Calculations on A-type terbium sesquioxide with PBEsol+SOC yield a mean density of states in a window of roughly ±0.2 eV centred on E_F of 2.618 states/eV per atom, a maximum atom-resolved spin moment of 5.749 μ_B and a largest single-atom μ_orb (magnitude) of 1.614 μ_B.
With PET-OMat-S (machine-learned potential), we obtain for Mg2Cd2ZnSe5 (Imm2) an E_form of -0.88 eV per atom.
With DFT (LDA), we obtain for YScIn2N4 (I-4m2) a theoretical energy gap of 1.29 eV.
Calculations on VNi5As (P4/mmm) with DFT (LDA) (remark: without LO-TO splitting) yield a maximum zone-center phonon frequency (no LO-TO splitting) of 310 cm^-1.
Calculations on pyrite-type PtP2 (Pa-3) with PET-OMat-S (machine-learned potential) yield a bulk elastic modulus of 165 GPa.
With PET-OMAD-S (machine-learned potential), we obtain for Mg6S5Se (R3m) (remark: without LO-TO splitting) a maximum zone-center phonon frequency (no LO-TO splitting) of 394 cm^-1.
With DFT (LDA), we obtain for C6H4ClNO (P21) (at 1.5 GPa) (remark: doubtful) a hole effective mass m_h* harmonically averaged over directions of 4.251 mₑ.
With DFT (PBEsol), we obtain for CuCr4AlSe8 (F-43m) (under uniaxial strain of +1% in the [110] direction) a volumetric mass density of 5.524 g cm⁻³, an average nearest-neighbor distance of 2.424 Å, a distance from aluminum to the closest atom in its first coordination shell of 2.414 Å, a distance from Al to its farthest first-shell neighbor of 2.420 Å and an average strain perpendicular to the loading direction of -0.317 %.